Calculated properties

When an O atom (neighbours Ga at 1.90 Å (which has 4 O), Zn at 1.95 Å (5 O), In at 2.07 Å (4 O); 2.65 Å from the defect) at an O vacancy holding one H (charge +1; as H on metal; the missing O was bonded to 4 In; nearest metals In at 2.2 Å, In at 2.3 Å, In at 2.5 Å, In at 2.5 Å and Ga at 3.5 Å) in amorphous InGaZnO₄ with a low mass density of 5.53 g cm⁻³ is calculated with r2SCAN (remark: such values missed their lab check; a learned potential made the glass), the C_Q(¹⁷O) is 4.36 MHz and the quadrupolar asymmetry parameter η_Q is 0.45.